formula, system, functional, remark, "O 1s chemical shift in binding energy, referenced to the average of all O sites in the defect-free film [eV]"
underdense amorphous InGaZnO4 of density 5.53 g/cm³, "O atom (neighbours Ga at 1.85 Å (which has 4 O), Ga at 1.90 Å (4 O), In at 2.16 Å (6 O)), defect-free, quenched sample 2", r2SCAN ΔSCF, not checked against measurements; a learned potential made the glass, 0.45